Calculated properties

Q: What does HSE give for monoclinic (P21/c) Hf0.5Zr0.5O2 with Ga on 6.25% of the cation sites and compensating vacancies on 1.56% of the O sites (stress-free, one quasi-random Hf15Zr15Ga2O63 cell) (remark: not checked against measurements)?
A: The computed band gap (counting any defect levels) is 5.4 eV.

Q: What does HSE06 on r2SCAN+rVV10 geometries give for polar orthorhombic (Pca21) HfO2 with Al on 12.5% of the cation sites, Ce on 6.25% of the cation sites and compensating vacancies on 3.12% of the O sites (stress-free, one quasi-random Hf26Al4Ce2O62 cell, uniform polarization reversal with the polar and spacer layers swapping roles)?
A: The computed band gap (at the transition state) is 3.6 eV.

Q: What does r2SCAN+rVV10 give for La-substituted m-phase ZrO2 (P21/c) with a La cation fraction of 6.25% and a compensating O-vacancy fraction of 1.56% (+3% biaxial strain relative to the polar phase's (111) plane, lowest-energy orientation for this phase, one Zr30La2O63 SQS cell) (remark: not checked against measurements)?
A: The computed band gap (counting any defect levels) is 4.0 eV.

Q: What does GGA-PBEsol give for layered hexagonal (held flat) AlN with Sc on 41.7% of the cation sites (clamped to the wurtzite phase's (0001) plane at +3% biaxial strain, one quasi-random Al28Sc20N48 cell) (remark: the same calculation in HSE06 missed its lab check)?
A: The computed band gap (counting any defect levels) is 1.2 eV.

Task: estimate the HSE06 on r2SCAN+rVV10 geometries result for perovskite-phase BaTiO3 ((001) epitaxial film at a biaxial misfit strain of 0%, R3m phase) (remark: not checked against measurements).
Answer: computed band gap 3.9 eV

Task: estimate the HSE06 on r2SCAN+rVV10 geometries result for column-ordered Sc-substituted GaN (33.3% of cations, whole columns along c) in the layered hexagonal structure with the buckling fixed at zero (relaxed lattice, Ga32Sc16N48 simulation cell) (remark: this method missed its lab check).
Answer: computed band gap (counting any defect levels) 2.7 eV

Q: What does HSE06 on r2SCAN+rVV10 geometries give for orthorhombic Pca2₁ ZrO2 with Ge on 12.5% of cation sites, the dopants ordered in consecutive neighbouring cation planes perpendicular to the polar phase's a axis (homogeneous switching via polar/spacer layer exchange, stress-free Zr28Ge4O64 cell)?
A: The computed band gap (at the transition state) is 5.1 eV.

Q: What does HSE06 on r2SCAN+rVV10 geometries give for polar Pca2₁ ZrO2 containing Ca on 3.12% of cation sites together with compensating O-site vacancies on 1.56% of O sites (ε = +1% (biaxial), (111) film, Zr31CaO63 SQS supercell, uniform P reversal, spacer and polar layers trading places)?
A: The computed band gap (at the transition state) is 5.3 eV.

Q: What does HSE06 on r2SCAN+rVV10 geometries give for antipolar orthorhombic Hf0.5Zr0.5O2 (space group Pbca) with substitutional tungsten at 12.5% of cation sites and charge-compensating vacancies at 6.25% of cation sites (no applied stress, one SQS realization with cell contents Zr14Hf12W4O64) (remark: not checked against measurements)?
A: The computed band gap (counting any defect levels) is 3.7 eV.

Q: What does HSE06 on r2SCAN+rVV10 geometries give for polar Pca2₁ Hf0.5Zr0.5O2 containing Al on 6.25% of cation sites together with compensating O-site vacancies on 1.56% of O sites ((001) layer under equibiaxial strain of 0%, one Hf15Zr15Al2O63 special quasi-random cell, domain-wall-free polarization reversal through the tetragonal phase) (remark: the tetragonal structure is distorted)?
A: The computed band gap (at the transition state) is 5.2 eV.

Q: What does GGA-PBEsol give for rock salt AlN with Zn on 25% of the cation sites and Ta on 12.5% of the cation sites (stress-free, one quasi-random Al30Zn12Ta6N48 cell) (remark: the same calculation in HSE06 missed its lab check)?
A: The computed band gap (counting any defect levels) is 0.9 eV.

Q: What does HSE06 on r2SCAN+rVV10 geometries give for Zr-doped rutile TiO2 (3 Zr replacing Ti in 8 formula units) (stress-free monoclinic Cm structure, one SQS configuration) (remark: not checked against measurements)?
A: The computed band gap is 3.8 eV.